crystal & symmetry & system & functional & result \\
\hline
InGa$_{4}$Al$_{3}$Sb$_{8}$ & #160 & biaxially strained by +2.4% in the (10$\bar{1}$0) plane, cell otherwise fixed & PET-MAD-S 1.6 (machine-learned potential) & strain-induced change in total energy 12.11 meV per atom; average of the two in-plane principal stresses (tension taken as positive) 2.551 GPa \\
Bi$_{4}$Te$_{3}$SSe$_{2}$ & #6 & uniaxial strain ε = -1% along [001] & PET-MAD-S 1.6+D3(BJ) (machine-learned potential) & strain-induced change in total energy 0.232 meV per atom; uniaxial stress (tension positive) -0.255 GPa \\
PdNi3SiGe3 & Pm & +3.6% uniaxial strain along [100] & MACE-MPA-0 (machine-learned potential) & strain-induced change in total energy 5.207 meV per atom; uniaxial stress (tension positive) 3.229 GPa \\
Al$_{5}$InN$_{6}$ & #157 & biaxially strained by +3% in the (0001) plane, cell otherwise fixed & PBEsol+D3(BJ) & strain-induced change in total energy 27.86 meV per atom; average of the two in-plane principal stresses (tension taken as positive) 12.89 GPa \\
GeSiO$_{4}$ & #5 & biaxially strained by -3% in the (001) plane, cell otherwise fixed & DFT (PBEsol) & strain-induced change in total energy 6.056 meV per atom; average of the two in-plane principal stresses (tension taken as positive) -2.191 GPa \\
Ba$_{2}$TiSnO$_{6}$ & #123 & biaxial ε$_{∥}$ = -1.5%, (110) plane & rigid-ion Morse (force field) & strain-induced change in total energy 4.909 meV per atom; average of the two in-plane principal stresses (tension taken as positive) -4.009 GPa \\
TiBr$_{4}$ (titanium tetrabromide) & #15 & biaxial ε$_{∥}$ = -2.4%, (001) plane & PET-MAD-S 1.6+D3(BJ) (machine-learned potential) & strain-induced change in total energy 2.710 meV per atom; average of the two in-plane principal stresses (tension taken as positive) -0.669 GPa \\
GeSb$_{2}$S$_{4}$ & #160 & biaxial ε$_{∥}$ = -0.8%, (0001) plane & rev-vdW-DF2 & strain-induced change in total energy 0.966 meV per atom; average of the two in-plane principal stresses (tension taken as positive) -0.801 GPa \\
TiO$_{2}$ (titanium dioxide) & #152 & +1.6% strain along the [1$\bar{1}$00] axis, no transverse cell relaxation & MACE-MPA-0 (machine-learned potential) & strain-induced change in total energy 0.899 meV per atom; uniaxial stress (tension positive) 0.910 GPa \\
HfVMn & #74 & uniaxial strain ε = +1% along [001] & PET-OMat-S (machine-learned potential) & strain-induced change in total energy 0.498 meV per atom; uniaxial stress (tension positive) 1.075 GPa \\
GaAl$_{5}$As$_{6}$ & #8 & uniaxial strain ε = +2% along [100] & PET-OMAD-S (machine-learned potential) & strain-induced change in total energy 2.681 meV per atom; uniaxial stress (tension positive) 1.902 GPa \\
matlockite (PbFCl) & #129 & biaxial ε$_{∥}$ = -3%, (100) plane & PET-OMAD-S (machine-learned potential) & strain-induced change in total energy 8.533 meV per atom; average of the two in-plane principal stresses (tension taken as positive) -2.360 GPa \\